{"compound": "LiY2AgTe4", "space_group": "P2/m", "method": "r²SCAN+rVV10", "avg. Bader vol. (Li) [Å3]": 4.3, "avg. Bader vol. (Ag) [Å3]": 20.8, "avg. Bader vol. (Y) [Å3]": 16.4, "avg. Bader vol. (Te) [Å3]": 42.8}
{"compound": "Mg₂IrGa₃", "space_group": "P6₃/mmc, no. 194", "method": "DFT (r2SCAN)", "avg. Bader vol. (Mg) [Å3]": 6.2, "avg. Bader vol. (Ir) [Å3]": 29.5, "avg. Bader vol. (Ga) [Å3]": 18.7}
{"compound": "Lu2Co17", "space_group": "P63/mmc", "method": "DFT (r2SCAN)", "avg. Bader vol. (Lu) [Å3]": 13.6, "avg. Bader vol. (Co) [Å3]": 12.1}
{"compound": "Sc₄PdAl₁₂", "space_group": "Im3̄m, no. 229", "method": "DFT (r2SCAN)", "avg. Bader vol. (Sc) [Å3]": 12.1, "avg. Bader vol. (Pd) [Å3]": 32.3, "avg. Bader vol. (Al) [Å3]": 17.8}
{"compound": "MgTaCo₄", "space_group": "F4̄3m, no. 216", "method": "DFT (r2SCAN)", "avg. Bader vol. (Mg) [Å3]": 5.1, "avg. Bader vol. (Ta) [Å3]": 16.2, "avg. Bader vol. (Co) [Å3]": 13.8}
{"compound": "La₂NiGaSi₂", "space_group": "Imm2, no. 44", "method": "DFT (r2SCAN)", "avg. Bader vol. (La) [Å3]": 22.2, "avg. Bader vol. (Ni) [Å3]": 17.9, "avg. Bader vol. (Ga) [Å3]": 21.2, "avg. Bader vol. (Si) [Å3]": 22.8}
{"compound": "Cu₃Cr₄Te₈", "space_group": "Imm2, no. 44", "method": "DFT (r2SCAN)", "avg. Bader vol. (Cu) [Å3]": 15.9, "avg. Bader vol. (Cr) [Å3]": 12.3, "avg. Bader vol. (Te) [Å3]": 33.5}
{"compound": "Ca₃Cu₄", "space_group": "Cmcm, no. 63", "method": "DFT (r2SCAN)", "avg. Bader vol. (Ca) [Å3]": 15.6, "avg. Bader vol. (Cu) [Å3]": 24.9}
{"compound": "VWMo2", "space_group": "P4/mmm", "method": "DFT (r2SCAN)", "avg. Bader vol. (V) [Å3]": 10.7, "avg. Bader vol. (W) [Å3]": 16.9, "avg. Bader vol. (Mo) [Å3]": 16.4}
{"compound": "Cs2AcIO6", "space_group": "R-3m", "method": "DFT (r2SCAN)", "avg. Bader vol. (Cs) [Å3]": 33.5, "avg. Bader vol. (Ac) [Å3]": 22.9, "avg. Bader vol. (I) [Å3]": 8.5, "avg. Bader vol. (O) [Å3]": 16.0}
{"compound": "C₂₂H₂₀N₆NiS₄", "space_group": "P1̄, no. 2", "method": "r²SCAN+rVV10", "avg. Bader vol. (Ni) [Å3]": 13.1, "avg. Bader vol. (C) [Å3]": 10.3, "avg. Bader vol. (N) [Å3]": 18.0, "avg. Bader vol. (H) [Å3]": 6.1, "avg. Bader vol. (S) [Å3]": 27.6}
{"compound": "Li6Au5Zn", "space_group": "C2/m", "method": "DFT (r2SCAN)", "avg. Bader vol. (Li) [Å3]": 3.3, "avg. Bader vol. (Au) [Å3]": 27.7, "avg. Bader vol. (Zn) [Å3]": 19.9}
{"compound": "BaGeP₂", "space_group": "C2/c, no. 15", "method": "r²SCAN+rVV10", "avg. Bader vol. (Ba) [Å3]": 27.2, "avg. Bader vol. (Ge) [Å3]": 16.2, "avg. Bader vol. (P) [Å3]": 29.7}
{"compound": "Na₂Ru(NO)(NO₂)₄(OH)·2H₂O", "space_group": "C2/m, no. 12", "method": "DFT (r2SCAN)", "avg. Bader vol. (Na) [Å3]": 8.6, "avg. Bader vol. (Ru) [Å3]": 11.8, "avg. Bader vol. (N) [Å3]": 8.7, "avg. Bader vol. (H) [Å3]": 2.4, "avg. Bader vol. (O) [Å3]": 16.8}
{"compound": "Mg₆Ag₅Ge", "space_group": "P2/m, no. 10", "method": "DFT (r2SCAN)", "avg. Bader vol. (Mg) [Å3]": 6.3, "avg. Bader vol. (Ag) [Å3]": 29.6, "avg. Bader vol. (Ge) [Å3]": 32.4}
{"compound": "La₂CoInSn", "space_group": "P4/mmm, no. 123", "method": "DFT (r2SCAN)", "avg. Bader vol. (La) [Å3]": 24.3, "avg. Bader vol. (Co) [Å3]": 16.9, "avg. Bader vol. (In) [Å3]": 26.6, "avg. Bader vol. (Sn) [Å3]": 42.9}
{"compound": "La₂Pt₄Zn₃Sn", "space_group": "P4̄m2, no. 115", "method": "DFT (r2SCAN)", "avg. Bader vol. (La) [Å3]": 21.5, "avg. Bader vol. (Pt) [Å3]": 24.5, "avg. Bader vol. (Zn) [Å3]": 13.4, "avg. Bader vol. (Sn) [Å3]": 19.6}
{"compound": "ScZrAl₂", "space_group": "Pmmm, no. 47", "method": "DFT (r2SCAN)", "avg. Bader vol. (Sc) [Å3]": 12.6, "avg. Bader vol. (Zr) [Å3]": 18.2, "avg. Bader vol. (Al) [Å3]": 23.2}
{"compound": "Li4AgGaAl2", "space_group": "P-4m2", "method": "DFT (r2SCAN)", "avg. Bader vol. (Li) [Å3]": 3.6, "avg. Bader vol. (Ag) [Å3]": 33.6, "avg. Bader vol. (Ga) [Å3]": 33.3, "avg. Bader vol. (Al) [Å3]": 20.1}
{"compound": "Ca₂InAl", "space_group": "P4/mmm, no. 123", "method": "DFT (r2SCAN)", "avg. Bader vol. (Ca) [Å3]": 15.3, "avg. Bader vol. (In) [Å3]": 39.7, "avg. Bader vol. (Al) [Å3]": 37.6}
{"compound": "SrAl₂Se₂S₂", "space_group": "Cccm, no. 66", "method": "r²SCAN+rVV10", "avg. Bader vol. (Sr) [Å3]": 19.8, "avg. Bader vol. (Al) [Å3]": 5.5, "avg. Bader vol. (Se) [Å3]": 37.1, "avg. Bader vol. (S) [Å3]": 33.7}
{"compound": "Sc₂Cu₃Ag", "space_group": "P4mm, no. 99", "method": "DFT (r2SCAN)", "avg. Bader vol. (Sc) [Å3]": 10.8, "avg. Bader vol. (Cu) [Å3]": 17.3, "avg. Bader vol. (Ag) [Å3]": 21.2}
{"compound": "Zr₃CoZn", "space_group": "C2/m, no. 12", "method": "DFT (r2SCAN)", "avg. Bader vol. (Zr) [Å3]": 17.9, "avg. Bader vol. (Co) [Å3]": 19.6, "avg. Bader vol. (Zn) [Å3]": 22.2}
{"compound": "Co₃CrO₈", "space_group": "Cc, no. 9", "method": "r²SCAN+U", "avg. Bader vol. (Co) [Å3]": 6.6, "avg. Bader vol. (Cr) [Å3]": 6.9, "avg. Bader vol. (O) [Å3]": 11.1}